DFT results

With LAK on r2SCAN geometries, we obtain for a Zn atom (bonded to 5 O; 1.96 Å from the defect) at an O vacancy (charge +2; the missing O was bonded to 2 In, 1 Ga and 1 Zn; nearest metals Zn at 2.0 Å, In at 2.4 Å, Ga at 2.6 Å, In at 2.8 Å and Zn at 3.2 Å) in amorphous InGaZnO4 (cooled at 3 K/ps) (remark: such values missed their lab check; a learned potential made the glass) a ⁶⁷Zn quadrupolar coupling constant C_Q of 25.3 MHz.